Computed values

formula; case; method; remark; migration barrier in the easiest direction minus the bulk's, plus the segregation energy [eV]
diffusion of the Si vacancy along the coincidence interface of tetragonal WSi2(110) with Ta-terminated WC-type TaN(0001); matched at 4:9 surface cells, rotated by 0.2°, TaN strained by 3.1% and 2.3%; GGA-PBEsol; "the same calculation in r2SCAN missed its lab check; an idealized interface"; -0.48